Calculated properties

Calculations on an O atom (neighbours Ga at 1.91 Å (which has 4 O), Zn at 1.95 Å (4 O), In at 2.17 Å (5 O)) in amorphous InGaZnO₄ with a low mass density of 5.24 g cm⁻³ (defect-free, quenched sample 1, 1 eV broadening, energy scale calibrated to ZnO's measured peak) with r2SCAN with a full core hole (remark: such values missed their lab check; a learned potential made the glass) yield a rising-edge energy at 0.25 Mb in the O K-edge absorption spectrum of 531.74 eV, a center of gravity of the O K-edge absorption from 528 to 548 eV of 538.36 eV, an E_peak (O K-edge XAS, peak 1 of 3) of 533.4 eV, an O K-edge XAS peak position (peak 2 of 3) of 537.0 eV and an energy position of peak 3 of 3 in the O K-edge absorption spectrum of 540.6 eV.